Computed values

| compound | space group | case | theory | remark | top optical phonon [cm⁻¹] |
|---|---|---|---|---|---|
| monoclinic TiZr₃P₂S₄ | Pm | - | HSE06+D3(BJ) | without LO-TO splitting | 426 |
| rhombohedral SnPbAg₂Cl₆ | R3 | - | PBE0 | without LO-TO splitting | 236 |
| cubic FeLaBa₂O₆ | Fm-3m | - | r²SCAN | not the ground state; without LO-TO splitting | 711 |
| orthorhombic ordered Ge₀.₂₅Sn₀.₆₂₅Si₀.₁₂₅ | Cmm2 | +1.5% biaxial strain in the (001) plane | SevenNet-0 (machine-learned potential) | without LO-TO splitting | 321 |
| monoclinic BiInO₄ | P2/c | - | r²SCAN | without LO-TO splitting | 665 |
| rhombohedral PbZrCaSrO₆ | R3 | -1.6% uniaxial strain along [1-100] | r²SCAN | without LO-TO splitting | 716 |
| SrMgAu2Si2 | P-3m1 | on the lattice of SrMgCu2Si2 | r²SCAN | without LO-TO splitting | 353 |
| hexagonal Ga₂Rb₂SiGe | P-6m2 | +3% biaxial strain in the (0001) plane, other dimensions held | BEEF-vdW | without LO-TO splitting | 266 |
| hexagonal Rh₃BaB₂ | P6/mmm | -2% biaxial strain in the (0001) plane | SevenNet-0 (machine-learned potential) | without LO-TO splitting | 446 |
| rhombohedral Cd₃Mg₂SeTe₄ | R3m | +2.4% biaxial strain in the (10-10) plane | PET-MAD-S 1.6 (machine-learned potential) | without LO-TO splitting | 295 |
| tetragonal AlPdCaSi₂ | I-4m2 | +3.6% biaxial strain in the (100) plane, other dimensions held | r²SCAN | without LO-TO splitting | 364 |
| Ti2TaAl5 | Pmmm | - | HSE12s | without LO-TO splitting | 361 |